Simulation summary

Crystal  Space group  Case  Theory  Perpendicular strain ε⊥ along the (001) normal [%]
WTaC₂  P4/mmm  (001)-plane biaxial strain: +2.4%  DFT (PBEsol)  -0.752
L10 FePt  P4/mmm  -0.5% biaxial strain in the (001) plane  DFT (LDA)  0.501